First-principles data

barium tin oxide (BaSnO2) (space group Pmmn, no. 59) by PBEsol → ε(0) 9.4
Li-Ca-Zn-Sn compound Li5CaZn5Sn (space group Cm, no. 8) by PET-MAD-S 1.6 (machine-learned potential) → bulk modulus B 33 GPa
Sr-In-Bi compound SrInBi2 (space group P4/mmm, no. 123), neutral Bi vacancy (V_{Bi}), supercell size: 32 atoms, reference: pure elements by HSE06 (remark: doubtful: it includes the strain energy of another functional's geometry) → formation enthalpy 0.76 eV
Ba-In compound Ba9In4 (space group I4/m, no. 87), (1 0 1) surface plane, 5.4 Å thin film by r2SCAN → average nearest-neighbour interatomic distance 3.610 angstrom, film thickness (nucleus to nucleus) 3.924 angstrom, minimum interatomic distance 3.576 angstrom
alpha-SnS (space group Pnma), Re substituting for Sn, 1 in 16 by HSE06 (remark: doubtful) → maximum site-projected spin moment 0.699 μB
GeSbTe3 (space group P2_1/m, no. 11) by r2SCAN+rVV10 (remark: doubtful) → density of states N(E) averaged over approximately EF ± 0.2 eV 0.528 states/eV per atom
Ba2Nb5O9 (space group P4/mmm), Ru substituting for Nb (5-fold site), 1 in 10 by r2SCAN+SOC (remark: doubtful: it includes the strain energy of another functional's geometry) → substitution energy E_sub 3.03 eV
strontium copper arsenide (SrCuAs) (space group P-6m2, no. 187), (11-20) surface plane, 8.3 Å thin film by PBEsol → CBM depth below vacuum 3.06 eV
SrAsP2 (space group P-1) by PET-OMAD-S (machine-learned potential) → heat of formation -0.64 eV atom⁻¹
Sn8GeSi7 (space group P-4) by GW (G₀W₀@HSE06) → theoretical largest eigenvalue gap in the neighborhood of the Fermi level 0.548 eV, theoretical energy separation between the highest filled and lowest empty states 0.548 eV
Sc-Pt-Ni-Au compound Sc4PtNi2Au (space group R-3m, no. 166), (11-20) surface plane, 4.6 Å thin film by r2SCAN → E_surf 1.27 J/m²
barium copper bismuth telluride (BaCuBiTe3) (space group P2_1/m, no. 11) by PBEsol → volume 32.5 Å³ per atom
Sc-Hf-Pd compound ScHfPd6 (space group P4/mmm, no. 123) by r2SCAN+rVV10 (remark: doubtful) → density of states N(E) averaged over approximately EF ± 0.4 eV 0.313 states/eV per atom
alpha-GeSe, Co-on-Ge substitution (Co_{Ge}), substituted fraction x = 1/16 by rVV10 → substitution energy E_sub 1.39 eV
cinnabar-type HgSe, Si-on-Se substitution (Si_{Se}), 8.33% Si-doped by HSE06+D3(BJ) → theoretical energy separation between the highest filled and lowest empty states 0.508 eV
strontium manganese platinum silicide (Sr2MnPt3Si4) (space group P-4m2, no. 115) by PET-OMat-S (machine-learned potential) → bulk modulus B 92 GPa
Ga2AlAsSb2 (space group Pm, no. 6) by HSE06 → theoretical largest eigenvalue gap in the neighborhood of the Fermi level 0.708 eV, theoretical energy separation between the highest filled and lowest empty states 0.708 eV
In3SeF7, sheet by N12 (remark: doubtful) → CBM depth below vacuum 4.23 eV
RhCu3 (space group I4/mmm), (100) surface, 5.5 Å film by r2SCAN → E_surf 1.99 J/m²
ordered Mg0.2Zn0.8Zr (space group P4/mmm, no. 123) by PBEsol (remark: without LO-TO splitting) → top zone-centre optical mode 275 1/cm
PdAl (space group P213), (110) surface, 13.7 Å film by PBEsol → density of states N(E) averaged over approximately EF ± 0.2 eV 0.369 states/eV per atom
Hf2Zr2CN(1 0 0) slab (space group Cmmm, no. 65), 11.3 Å thin film by HSE06 (remark: doubtful: it includes the strain energy of another functional's geometry) → E_surf 2.22 J/m²
LiAuS2 (space group C2/m), (010) surface, 12.4 Å film by PBEsol → E_surf 1.03 J/m²
tetragonal Sr2CoOsO6(1 0 0) slab, 5.5 Å thin film by r2SCAN → average nearest-neighbour interatomic distance 1.974 angstrom, film thickness (nucleus to nucleus) 4.891 angstrom, minimum interatomic distance 1.725 angstrom